DFT results

Calculations on a pair of neutral Ti and Co atoms in vacuum (lowest electronic state found, classical scattering, repulsive part of the potential, vs. center-of-mass energy) with scalar-relativistic CCSD(T) (remark: not checked against measurements; less sure, as one determinant describes the pair poorly) yield a transport cross section at 100 eV of 2.86 Å², a transport cross section at 300 eV of 1.79 Å², a transport cross section at 1000 eV of 0.995 Å² and a transport cross section at 3000 eV of 0.509 Å².